Computed values

## MoOI3 adsorbed on Si-terminated tetragonal MoSi2(112)
RPBE//rev-vdW-DF2 results
remark: the same calculation in rev-vdW-DF2 missed its lab check on binding energies; some starts fell apart, so it may be short-lived
harmonic-oscillator adsorption free energy at 10 Pa, 200 °C: -0.62 eV
harmonic-oscillator adsorption free energy at 10 Pa, 300 °C: -0.31 eV
harmonic-oscillator adsorption free energy at 10 Pa, 400 °C: 0.00 eV

## C2H4 adsorbed on N-terminated ε-TaN(10-11)
rev-vdW-DF2 results
remark: this method missed its lab check on binding energies
harmonic-oscillator adsorption free energy at 10 Pa, 200 °C: -0.85 eV
harmonic-oscillator adsorption free energy at 10 Pa, 300 °C: -0.60 eV
harmonic-oscillator adsorption free energy at 10 Pa, 400 °C: -0.35 eV